Computed values

Task: estimate the r²SCAN result for arsenopyrite-type FeAsTe.
Answer: density 7.98 g/cm³, energy above competing phases -4 meV/atom and cohesive energy 3.38 eV/atom
As measured, it has a density of 7.98 g/cm³ (arsenopyrite type, 298 K, X-ray density).